DFT results

According to r²SCAN, Np2N2Se (space group P-3m1) has an energy above the ground-state hull of 0.0 meV per atom, an atomisation energy per atom of 5.95 eV/atom, a D_calc of 10.83 g/cm3 and an E_form (SOC) of -1.804 eV/atom.